Simulation summary

When IrPt2NiSi2 (space group R-3m) is calculated with DFT (LDA), the heat of formation is -0.15 eV/atom.
When Pb3HfTi2O9 (space group P-3m1, #164) (-3% biaxial strain in the (10-10) plane) is calculated with HSEsol, the calculated energy gap is 3.14 eV.